Vanadium (V, which isn't a vacancy) on Ti's site in anatase TiO2 (I41/amd) (charge 0, spin 1/2, about Cs symmetry, nucleus: Ti with 6 O at 1.90 to 1.99 Å, 3.01 Å from the atom with the most spin, mean of 2 alike) was studied in DD-PBE0 on HSE06 geometries (remark: hardly checked against measurements for such a metal), where its isotropic HFCC of titanium-47 equals -4.78 MHz and its A_dip(⁴⁷Ti) (A∥ = A_iso + 2A_dip) equals -0.34 MHz.